First-principles data

InGaZnO₄ (amorphous, low density, 5.53 g/cm³), O atom (bonded to 2 In, 1 Ga and 1 Zn; 3.68 Å from the defect) at interstitial H (charge +1; as a hydroxyl; nearest metals Zn at 2.3 Å, Ga at 2.5 Å, In at 2.6 Å, Zn at 2.8 Å and In at 2.9 Å) by r2SCAN (remark: not checked against measurements; a learned potential made the glass; without the cell's charged background, about 0.2 eV higher per unit of positive charge; with the core hole its sign may differ) → O 1s binding energy shift in the initial-state approximation, relative to the O mean in the pristine film -0.35 eV, O 1s BE shift (initial state only, same atom, defective minus pristine) 0.38 eV